| Compound | System | Functional | Remark | Infrared intensity (per cell, field normal to the surface) [km/mol] |
|---|---|---|---|---|
| α-cristobalite SiO2(101) with 4.9 single silanols per nm² | band of the symmetric C-H stretch of CH3 bonded to Si (3 modes per cell) at the reacting site before the step O-SiMe3* + SiCl4 → O-SiCl3* + SiMe3Cl (earlier: SiMe3(NMe2) binds at O-H and loses NMe2 as HNMe2), 1.6 nm² cell | HSE06-D3(BJ) | not checked against measurements | 2.3 |